Computed values

a bilayer of α-In2Se3-type In2S3 (fourfold side down) in AbBcA AcCbA stacking (anion positions in capital letters, lowest atomic plane first) was studied in HSE06-D3(BJ) on r2SCAN+rVV10 geometries (remark: not checked against measurements; a layer's own planes slip at some shifts, so it may keep its form only by symmetry; sensitive to the layer spacing, which this method didn't relax), where its energy relative to AbBcA BaAcB stacking equals 134.83 meV per unit cell.